{"formula": "ordered Hf0.5Ti0.5NiCuGa", "sg": "P-4m2, No. 115", "case": "neutral Hf antisite on the Cu site (Hf_Cu), supercell of 32 atoms", "xc": "rev-vdW-DF2", "mean density of states in a window of roughly ±0.4 eV centred on EF [states/eV per atom]": 0.449}
{"formula": "full-Heusler AlMn2Ti", "case": "neutral Ti antisite on the Al site (Ti_Al), supercell of 32 atoms", "xc": "N12", "remark": "doubtful", "total spin moment ms of the cell [μB]": 22.14}